DFT results

SevenNet-0 (machine-learned potential) run on Sr3Ca3PbS8 (R-3m) (remark: without LO-TO splitting) finished: ω_max(Γ) = 248 cm-1
PBEsol+DMFT run on tetragonal Fe-Ni-Cu compound FeNi₂Cu (P4/mmm), with the lattice vectors of FePd₂Cu finished: long-time d-shell moment in the paramagnet (maximum over sites) = 2.664 μB, largest instantaneous d-shell magnetic moment = 2.844 μB
LDA run on hexagonal NaBeAs (sodium beryllium arsenide) (P-6m2) finished: computed direct gap Eg,dir = 1.282 eV
r2SCAN run on Sc3Sn (P63/mmc) finished: V/N = 22.8 Å³ per atom
r2SCAN run on monoclinic CdInGaSe₂Te₂ (C2) finished: mean Ga–neighbor distance (4 nearest neighbors) = 2.528 Å, mean In–neighbor distance (4 nearest neighbors) = 2.712 Å
SevenNet-0 (machine-learned potential) run on tetragonal Mg₆Zn₂N (magnesium zinc nitride) (P4/mmm) (remark: without LO-TO splitting) finished: ω_max(Γ) = 358 cm-1
r2SCAN run on Hg3ZnSTe3 (R3m), -1.2% biaxial strain in the (11-20) plane finished: V/N = 30.7 Å³ per atom
r2SCAN run on Li5Pt (P4/mmm) finished: mass per unit volume = 3.790 g/cc, mean NN distance = 2.708 Å, lattice parameter a = 3.122 Å, lattice parameter c = 10.33 Å, mean distance between the lithium site and the 12 closest atoms = 2.929 Å
HSE06 run on rhombohedral Ag₂PbGeCl₆ (R3) finished: mass per unit volume = 4.008 g/cc, mean NN distance = 2.533 Å, lattice parameter a = 7.198 Å, lattice parameter c = 19.62 Å, mean distance between the silver site and the 6 closest atoms = 2.888 Å
LDA run on AlRuGa (Cmcm) (remark: doubtful: the average over energy may be far from the value at the Fermi level itself, and can even change the other way) finished: density of states within about 0.2 eV of the Fermi energy = 0.220 states/eV per atom
DD-r2SCANH run on rhombohedral CaNiF₆ (calcium nickel fluoride) (R-3), ε_[1-100] = +1.5%, uniaxial finished: computed band gap = 6.72 eV
r2SCAN run on tetragonal CaF₂ (calcium fluoride) (P4₂/mnm) finished: E − E_fluorite = 82.92 meV per atom